DFT results

Tl$_3$UNp$_2$S$_6$ (space group C2/m) by r2SCAN+rVV10 shifted to the HSE06 gap => refractive index at 589 nm (at 3° from b) 2.33, refractive index at 589 nm (at 33° from a) 2.82, refractive index at 589 nm (at 15° from c) 3.07
Ba3Cu6Ga5 (space group Immm) by r2SCAN meta-GGA => volume 20.6 Å³ per atom
Li$_2$CaPbF$_8$ (space group I$\bar{4}$) by r2SCAN meta-GGA => electron mass (in the ab plane) 1.3 m_e, electron mass (along c) 1.1 m_e
Na$_3$PmDy$_2$Te$_6$ (space group C2/m) by r2SCAN+rVV10 => distance to the next valence band 0.00 eV
scheelite-type UGeO$_4$ by r2SCAN+U => electron density of states mass 21 m_e, effective density of conduction states at 300 K 2.5e+21 per cm³, distance to the next conduction band of its spin 0.08 eV, hole mass 49 m_e, hole density of states mass 25 m_e, effective density of valence states at 300 K 3e+21 per cm³
LaIn$_4$ (space group Imma) by r2SCAN meta-GGA => computed band gap 0.00 eV
Y(SeO$_3$)F (space group P2$_1$/m) by r2SCAN meta-GGA => formation energy -2.58 eV per atom
CaMgAg2 (space group P4/mmm) by r2SCAN meta-GGA => states at the Fermi level 0.40 per eV per atom
Li$_2$AgSbS$_4$ (space group I$\bar{4}$) by r2SCAN+SOC => valence spin splitting 0.00 meV, conduction spin splitting 0.00 meV
C$_{14}$H$_{20}$N$_2$S$_2$ (space group P$\bar{1}$) by r2SCAN+rVV10 => electron effective mass 4.30 electron masses
Zr8C5N3 (space group R-3m) by r2SCAN meta-GGA => reflectance (450 nm) 34 %, reflectance (550 nm) 25 %, reflectance (633 nm) 21 %, reflectance (650 nm) 22 %
Y2RhAl4Ge2 (space group I4/mmm) by r2SCAN meta-GGA => interband ε2 (3 eV) 17, interband ε2 (5 eV) 11